{"formula": "monoclinic zirconium dioxide", "case": "nitrogen-titanium pair (N_{O}–Ti_{Zr}), charge 0, spin 1/2, on the O site with 3 Zr at a mean 2.09 Å, about C1 symmetry, nucleus: O with 3 Zr at 2.05 to 2.16 Å, 2.83 Å from the atom with the most spin", "xc": "DD-PBE0 on HSE06 geometries", "remark": "this charge is never the stable one", "¹⁷O A_iso [MHz]": -4.92, "¹⁷O dipolar hyperfine coupling T (A∥ = a_iso + 2T) [MHz]": -3.92, "oxygen-17 quadrupole coupling constant (QCC) [MHz]": -0.55, "atomic spin population (Voronoi partitioning) [electrons]": 0.023}
{"formula": "corundum (aluminum oxide)", "case": "fluorine-zirconium pair (F_{O}–Zr_{Al}), charge +1, spin 1/2, about C1 symmetry, nucleus: O with 4 Al at 1.89 to 2.02 Å, 3.04 Å from the atom with the most spin", "xc": "PBEsol on HSE06 geometries", "¹⁷O A_iso [MHz]": -16.7, "¹⁷O dipolar hyperfine coupling T (A∥ = a_iso + 2T) [MHz]": -1.38, "oxygen-17 quadrupole coupling constant (QCC) [MHz]": 2.35, "atomic spin population (Voronoi partitioning) [electrons]": 0.014}
{"formula": "monoclinic hafnia", "case": "carbon-tantalum pair (C_{O}–Ta_{Hf}), charge +2, spin 1/2, on the O site with 3 Hf at a mean 2.08 Å, about C1 symmetry, nucleus: O with 3 Hf at 2.05 to 2.10 Å, 2.8 Å from the atom with the most spin", "xc": "DD-PBE0 on HSE06 geometries", "¹⁷O A_iso [MHz]": -8.14, "¹⁷O dipolar hyperfine coupling T (A∥ = a_iso + 2T) [MHz]": -3.25, "oxygen-17 quadrupole coupling constant (QCC) [MHz]": -0.77, "atomic spin population (Voronoi partitioning) [electrons]": 0.020}
{"formula": "HZO", "sg": "Pc, #7", "case": "aluminum-tungsten pair (Al_{Hf}–W_{Hf}), polar orthorhombic phase, Hf and Zr in alternate (001) planes, charge -2, spin 3/2, about C1 symmetry, nucleus: O with 1 Zr at 2.11 Å, 1 W at 2.13 Å and 1 Hf at 2.14 Å, 2.13 Å from the atom with the most spin", "xc": "PBEsol on HSE06 geometries", "¹⁷O A_iso [MHz]": 1.90, "¹⁷O dipolar hyperfine coupling T (A∥ = a_iso + 2T) [MHz]": 1.57, "atomic spin population (Voronoi partitioning) [electrons]": 0.100}
{"formula": "monoclinic gallium(III) oxide", "case": "chlorine-iron pair (Cl_{O}–Fe_{Ga}), charge +1, spin 5/2, on the O site with 3 Ga at a mean 1.91 Å and the Ga site with 6 O at a mean 2.00 Å, about C1 symmetry, nucleus: O with 3 Ga at 1.88 to 2.09 Å and 1 Fe at 2.06 Å, 2.06 Å from the atom with the most spin", "xc": "HSE06", "¹⁷O A_iso [MHz]": -10.3, "¹⁷O dipolar hyperfine coupling T (A∥ = a_iso + 2T) [MHz]": -3.05, "oxygen-17 quadrupole coupling constant (QCC) [MHz]": -2.72, "asymmetry parameter η": 0.40, "atomic spin population (Voronoi partitioning) [electrons]": 0.091, "s-projected spin magnetization within the atom's PAW sphere [electrons]": 0.006}
{"formula": "wurtzite zinc oxide", "case": "silver-gallium pair (Ag_{Zn}–Ga_{Zn}), charge +1, spin 1/2, about C1 symmetry, nucleus: O with 4 Zn at 1.97 to 2.02 Å, 3.04 Å from the atom with the most spin", "xc": "PBEsol on HSE06 geometries", "¹⁷O A_iso [MHz]": -11.5, "¹⁷O dipolar hyperfine coupling T (A∥ = a_iso + 2T) [MHz]": -2.35, "oxygen-17 quadrupole coupling constant (QCC) [MHz]": 0.36, "atomic spin population (Voronoi partitioning) [electrons]": 0.017}